Calculated properties

dehydrated surface of amorphous SiO₂ bearing strained, exposed Si centers and 1.4 free OH groups per square nanometer, reaction BuSH → SBu* + H* (by S-H scission, opening one of the surface's Si-O bonds; BuSH = butanethiol), 1.45 nm² cell, gas at 10 Pa | transition-state theory on optB88-vdW//r²SCAN+rVV10 (remark: r2SCAN+rVV10 missed its lab check on sticking probabilities; one patch of a glass that a learned potential made; the product can fall back, so it assumes a further step that takes 1 s; the slab has a lower form) | log10 of the site-normalised net rate (s⁻¹) at 150 °C, parallel reactions not considered 4.4 | log10 of the site-normalised net rate (s⁻¹) at 250 °C, parallel reactions not considered 4.2 | log10 of the site-normalised net rate (s⁻¹) at 350 °C, parallel reactions not considered 1.7 | log10 of the site-normalised net rate (s⁻¹) at 450 °C, parallel reactions not considered -0.4